First-principles data

HSE predicts that strontium oxide (SrO2) in P63/mmc, no. 194 has a theoretical least direct gap of 4.89 eV. HSE gives T2-Al2C2Mg a theoretical least direct gap of 3.83 eV. the study of doping limits (r2SCAN, against HSE06's band edges) predicts that LaTiTaO6 in C2 has a p-type doping limit above the valence-band top of 2.46 eV and a n-type doping limit below the conduction-band bottom of 0.86 eV. r2SCAN+rVV10 predicts that intermetallic CsNa2Au3Bi2 in P-3m1, no. 164 has a bulk modulus of 24 GPa. GGA-PBE gives CsNiCrCl6 in F-43m a largest atomic moment of 2.83 μB, a magnetisation of 0.25 T and a lead of parallel spins over the best other order of 39 meV per magnetic atom. HSE predicts that Na2YbHfF8 in I-4 has a theoretical least direct gap of 2.55 eV. HSE predicts that HNSi in Iba2, no. 45 has a theoretical least direct gap of 6.73 eV. GGA-PBE gives Cr4MnCoC2 in Pmn21 a density of 7.54 g/cm³, a cohesive energy of 5.19 eV/atom and a states at Fermi level of 1.16 per eV per atom.